Simulation summary

| crystal | space group | system | method | result |
|---|---|---|---|---|
| Au4Ag | Immm, orthorhombic | (001) slab, 22.1 Å thin film | GGA-PBE | average nearest-neighbor distance 2.886 angstrom; height difference between the highest and lowest nuclei in the film 20.33 angstrom; minimum nearest-neighbour distance 2.845 angstrom |
| MgSc2V2Cd | Cmmm | (100) surface, 7.6 Å film | GGA-PBEsol | average nearest-neighbor distance 2.606 angstrom; height difference between the highest and lowest nuclei in the film 6.329 angstrom; minimum nearest-neighbour distance 2.190 angstrom |
| omega-phase Zr | - | (0001) slab, 14.7 Å thin film | GGA-PBE | average nearest-neighbor distance 2.987 angstrom; height difference between the highest and lowest nuclei in the film 12.21 angstrom; minimum nearest-neighbour distance 2.912 angstrom |
| GeS2 | P42/nmc | sheet, 1 layer | PBE+D3(BJ) | average nearest-neighbor distance 2.252 angstrom; thickness excluding van der Waals radii 2.865 angstrom; unit-cell parameter a 3.475 angstrom |
| face-centered cubic Ni | - | (001) slab, 10.4 Å thin film | GGA-PBEsol | average nearest-neighbor distance 2.419 angstrom; height difference between the highest and lowest nuclei in the film 8.554 angstrom; minimum nearest-neighbour distance 2.404 angstrom |
| Rh2S3 | - | film, in (0001) orientation,, around 8 angstroms thick, outermost rhodium swapped out for indium | GGA-PBE | average nearest-neighbor distance 2.354 angstrom; thickness excluding van der Waals radii 5.622 angstrom; separation between a replacement atom and the closest atom in the rest of the thin film 2.445 angstrom |
| PtNiSi2 | Pmn21, orthorhombic | (100) slab, 7.0 Å thin film | GGA-PBEsol | average nearest-neighbor distance 2.302 angstrom; height difference between the highest and lowest nuclei in the film 5.276 angstrom; minimum nearest-neighbour distance 2.228 angstrom |
| NaCl-type LaTe | - | (110) slab, 6.8 Å thin film | r²SCAN | average nearest-neighbor distance 3.161 angstrom; height difference between the highest and lowest nuclei in the film 4.748 angstrom; minimum nearest-neighbour distance 3.065 angstrom |
| GaP | - | film, in (11-20) orientation,, around 8 angstroms thick, outermost phosphorus swapped out for nitrogen | GGA-PBE | average nearest-neighbor distance 2.041 angstrom; thickness excluding van der Waals radii 4.681 angstrom; separation between a replacement atom and the closest atom in the rest of the thin film 1.917 angstrom |
| NbP | I41md, tetragonal | (110) slab, 8.2 Å thin film | GGA-PBEsol | average nearest-neighbor distance 2.461 angstrom; height difference between the highest and lowest nuclei in the film 7.150 angstrom; minimum nearest-neighbour distance 2.380 angstrom |
| Mg4CdO5 | Immm, orthorhombic | (010) slab, 6.5 Å thin film | GGA-PBEsol | average nearest-neighbor distance 2.128 angstrom; height difference between the highest and lowest nuclei in the film 4.646 angstrom; minimum nearest-neighbour distance 2.071 angstrom |
| ReCoSi2 | P21, monoclinic | (001) slab, 14.0 Å thin film | GGA-PBEsol | average nearest-neighbor distance 2.334 angstrom; height difference between the highest and lowest nuclei in the film 12.45 angstrom; minimum nearest-neighbour distance 2.240 angstrom |
| B3 AlSb | - | (110) slab, 17.6 Å thin film | GGA-PBE | average nearest-neighbor distance 2.683 angstrom; height difference between the highest and lowest nuclei in the film 15.94 angstrom; minimum nearest-neighbour distance 2.661 angstrom |
| ZrO2 | - | film, in (001) orientation,, around 14 angstroms thick, outermost oxygen swapped out for sulfur | GGA-PBE | average nearest-neighbor distance 2.133 angstrom; thickness excluding van der Waals radii 13.51 angstrom; separation between a replacement atom and the closest atom in the rest of the thin film 2.434 angstrom |
| Fe2CoAl | P4/mmm, tetragonal | (110) slab, 5.8 Å thin film | GGA-PBEsol | average nearest-neighbor distance 2.393 angstrom; height difference between the highest and lowest nuclei in the film 4.161 angstrom; minimum nearest-neighbour distance 2.347 angstrom |
| CoIr2 | C2/c, monoclinic | (001) slab, 4.3 Å thin film | GGA-PBEsol | average nearest-neighbor distance 2.529 angstrom; height difference between the highest and lowest nuclei in the film 2.095 angstrom; minimum nearest-neighbour distance 2.498 angstrom |
| Sb2Ge3O9 | P63/m, hexagonal | freestanding sheet, layer count 1 | r2SCAN+D3(BJ) | average nearest-neighbor distance 1.774 angstrom; thickness excluding van der Waals radii 4.827 angstrom; unit-cell parameter a 7.170 angstrom |
| TiVO4 | I-4m2, tetragonal | (100) slab, 7.5 Å thin film | GGA-PBE | average nearest-neighbor distance 1.833 angstrom; height difference between the highest and lowest nuclei in the film 6.114 angstrom; minimum nearest-neighbour distance 1.733 angstrom |
| TaS | P-6m2, hexagonal | (11-20) slab, 8.2 Å thin film | GGA-PBE | average nearest-neighbor distance 2.487 angstrom; height difference between the highest and lowest nuclei in the film 6.997 angstrom; minimum nearest-neighbour distance 2.437 angstrom |
| HfTaCrN3 | Imm2, orthorhombic | (010) slab, 4.4 Å thin film | GGA-PBEsol | average nearest-neighbor distance 2.104 angstrom; height difference between the highest and lowest nuclei in the film 2.840 angstrom; minimum nearest-neighbour distance 2.062 angstrom |
| PbBi | P4/mmm, tetragonal | (110) slab, 10.0 Å thin film | GGA-PBE | average nearest-neighbor distance 3.392 angstrom; height difference between the highest and lowest nuclei in the film 7.320 angstrom; minimum nearest-neighbour distance 3.345 angstrom |
| Zr2NbMoC4 | C2/m, monoclinic | (010) slab, 8.0 Å thin film | GGA-PBE | average nearest-neighbor distance 2.139 angstrom; height difference between the highest and lowest nuclei in the film 6.430 angstrom; minimum nearest-neighbour distance 2.014 angstrom |
| B1 YN | - | (001) slab, 7.3 Å thin film | GGA-PBEsol | average nearest-neighbor distance 2.350 angstrom; height difference between the highest and lowest nuclei in the film 4.731 angstrom; minimum nearest-neighbour distance 2.335 angstrom |
| PdSeS | P21/c | (001) surface, 11.1 Å film | GGA-PBEsol | average nearest-neighbor distance 2.269 angstrom; height difference between the highest and lowest nuclei in the film 9.353 angstrom; minimum nearest-neighbour distance 2.059 angstrom |